Simulation summary

With r2SCAN, we obtain for Ag2MoTe4O12 (space group #15) an elastic tensor component C11 of 89.6 GPa, an elastic tensor component C12 of 41.3 GPa, an elastic tensor component C13 of 28.0 GPa, an elastic tensor component C22 of 57.3 GPa, an elastic tensor component C23 of 22.2 GPa and an elastic tensor component C33 of 59.2 GPa.

Calculations on BaNd2CuO5 (space group P4/mbm) with r2SCAN yield a hole eff. mass (ab plane) of 17 m_e and a hole effective mass along c of 2.5 m_e.

With r2SCAN, we obtain for BaPdIrO6 (space group #149) a shear modulus μ of 35.6 GPa, a modulus of elasticity of 95.1 GPa, a Poisson's coefficient ν of 0.34, a volumetric mass density of 6.47 g cm⁻³, a bulk modulus under hydrostatic loading of 93.5 GPa and an AU of 0.78.

With r2SCAN, we obtain for the 119Sn Mössbauer spectrum of Sc2Pd4ZnSn (space group #166) an isomer shift at Sn nuclei (CaSnO3 or SnO2 standard) of 1.43 mm/s, a Sn Mössbauer ΔEQ of -0.02 mm/s, a tin electric field gradient (Vzz) of 0.24 ×10²¹ V/m² and an asymmetry parameter of the electric field gradient at Sn of 0.00.